DFT results

Task: estimate the DFT-PBE result for the (001) surface of rock-salt HfN [Fm-3m] (15.9 Å film).
Answer: electron work function 2.30 eV
Experimentally, HfN (Fm-3m) has a work function of 3.7 eV.

Task: estimate the HSE06@PBE result for a (001)-cut slab of KI (with a thickness of about 11 Å).
Answer: VBM depth below vacuum 6.39 eV

Task: estimate the DFT (LDA) result for a neutral Hf vacancy defect (Vac_Hf) (site 2 of 2) in Hf2ZrCN2 [#44] ((001) biaxial strain ε = -1% (indexed on the ordered crystal's axes), 30 atoms per cell).
Answer: density of states within about 0.4 eV of the Fermi energy 0.208 states/eV per atom

Task: estimate the DFT-PBEsol result for a neutral C vacancy defect (Vac_C) (site 1 of 2) in Si5C3Ge2 [#5] (supercell of 30 atoms).
Answer: average nearest-neighbor outward relaxation at the defect site -0.180 Å and displacement d_max of the most displaced host atom 1.245 Å

Task: estimate the PBE+D3 result for B at the Si position (B_Si) in low cristobalite (SiO2) (1 out of 8).
Answer: total magnetization of the cell 1 μB and maximum spin magnetic moment on a single atom 0.253 μB

Task: estimate the PET-OMAD-S (machine-learned potential) result for Hf3CN2 [#164].
Answer: bulk modulus 251 GPa

Task: estimate the DFT-r2SCAN result for O at the N position (O_N) (next to 1 Ga and 5 Sc) in Sc3InGa2N6 [#8] (1 out of 12).
Answer: energy of substitution -2.19 eV

Q: What does PBE+D3(BJ) give for V substituting for Sn (next to 3 S and 3 Se) in Sn2S3Se [P3m1] (1 in 8) (remark: doubtful: the moment doesn't fit the electron count, so bands are partly filled on this k-mesh)?
A: The total magnetization of the cell is 0.880 μB and the maximum spin magnetic moment on a single atom is 0.815 μB.

Q: What does DFT-PBE give for In at the Pb position (In_Pb) (4-fold site) in antiferroelectric orthorhombic PbHfO3 (1 out of 8)?
A: The maximum spin magnetic moment on a single atom is 0.674 μB.

Q: What does PBE+D3(BJ) give for a two-dimensional crystal of TiS3 [#11] (2-layer slab)?
A: The VBM depth below vacuum is 5.38 eV.

Q: What does DFT-r2SCAN give for a two-dimensional crystal of ZrSnS2Se2?
A: The VBM depth below vacuum is 6.26 eV.

Q: What does DFT-PBEsol give for SnSi5 [#44] (remark: doubtful: the gap is so narrow that the bands may be inverted)?
A: The electron band mass is 0.26 m_0.

Q: What does DFT-PBEsol give for the (100) surface of Ga3PBi2 [Imm2] (6.4 Å film)?
A: The surface formation energy is 0.48 J/m2.

Q: What does PET-OMat-S (machine-learned potential) give for the (101) surface of RuNiSi4 [P4/mmm] (12.8 Å film)?
A: The surface formation energy is 1.03 J/m2.

Q: What does DFT-PBEsol give for the (100) B11 TiAg surface (4.3 Å thick film)?
A: The surface formation energy is 1.87 J/m2.

Q: What does PET-OMat-S (machine-learned potential) give for the (100) FeCoB2 surface [#31] (4.5 Å thick film)?
A: The surface formation energy is 3.00 J/m2.

Q: What does DFT (LDA) give for a neutral Zn vacancy defect (Vac_Zn) (site 1 of 3) in BeCd4Zn3Te8 [#6] (32-atom cell, chemical potentials of the pure elements) (remark: doubtful)?
A: The E_f is 1.96 eV.

Task: estimate the DFT-r2SCAN result for the (010) HfZrNbN3 surface [#44] (4.5 Å thick film).
Answer: surface formation energy 1.52 J/m2

Task: estimate the rev-vdW-DF2 result for rucklidgeite (PbBi2Te4) [R-3m].
Answer: mean atomic volume 34.7 Å^3/atom

Task: estimate the TPSS result for CuPt-ordered InGaAs2 (remark: doubtful: it includes the strain energy of another functional's geometry).
Answer: enthalpy of formation -0.24 eV/atom

Task: estimate the DFT-r2SCAN result for BiVP2Br2 [#6] (remark: doubtful).
Answer: density of states within about 0.2 eV of the Fermi energy 0.309 states/eV per atom and DOS spin polarization near EF 42.35 %

Task: estimate the DFT-PBE result for the (110) surface of V2CN [P4/mmm] (4.1 Å film).
Answer: density of states within about 0.2 eV of the Fermi energy 1.033 states/eV per atom

Task: estimate the DFT-PBE result for N at the O position (N_O) in Hf2CO [#166] (x_N = 25%).
Answer: length of lattice vector a 3.254 Å, unit-cell parameter c 16.02 Å, average distance from the dopant site to its 6 nearest neighbors 2.320 Å and relative change in mean atomic volume -0.511 %

Q: What does DFT-PBEsol give for the (100) Al3P2As surface [#119] (5.9 Å thick film) (remark: doubtful: it includes the strain energy of another functional's geometry)?
A: The surface formation energy is 0.98 J/m2.